Simulation summary

SrCaMg4Cu4 (space group P-1) by DFT-PBEsol → density of states within about 0.2 eV of the Fermi level 0.482 states/eV per atom
rhombohedral double perovskite Ba2BiSbO6, +0.5% biaxial strain in the (0001) plane by GW (G0W0@HSE06) → onset of strong absorption (10 per μm) 4.511 eV, reflectance at 589 nm 13.11 %, refractive index at 589 nm 2.135, extinction coefficient at 589 nm 0.000, refractive index at 193 nm 2.321, extinction coefficient at 193 nm 1.053